DFT results

At the r²SCAN+U level, vistepite (Mn$_4$SnH$_2$Si$_4$B$_2$O$_{18}$) shows a pressure coefficient of the band gap dE_g/dP of -8.5 meV/GPa, a calculated V(dE_g/dV) of 0.99 eV, a calculated change in the smallest direct energy gap per unit volumetric strain of 0.23 eV, a relative change in magnetic moment per unit volumetric strain, (dM/M)/(dV/V) of 0.05 and an inverse volume compressibility of 116 GPa.
According to r²SCAN+rVV10, C$_9$H$_7$FeO$_4$ [P$\bar{1}$] has a pressure coefficient of the band gap dE_g/dP of 11.3 meV/GPa, a calculated V(dE_g/dV) of -0.18 eV, a calculated change in the smallest direct energy gap per unit volumetric strain of -0.28 eV and an inverse volume compressibility of 16.0 GPa.